DFT results

| Crystal | Space group | Method | Remark | Average volume per atom [Å^3/atom] |
|---|---|---|---|---|
| CdSnAsSb | Cc | DFT (PBEsol) | - | 31.0 |
| SnPtS2Se2 | No. 12 | r²SCAN+D3(BJ) | - | 22.2 |
| W3PN2 | No. 155 | PET-MAD-S 1.6 (machine-learned potential) | - | 12.0 |
| WMoGe4 | No. 65 | r²SCAN+SOC | - | 15.1 |
| YURh4B4C2 | Cmmm | r2SCAN meta-GGA | doubtful | 12.3 |
| In2Al3P4Sb | No. 160 | HSE06 hybrid DFT | - | 24.2 |
| Pd4SeS7 | R3 | DFT (PBEsol) | - | 17.1 |
| Mg2TiGeN4 | No. 31 | HSE06 hybrid DFT | - | 12.0 |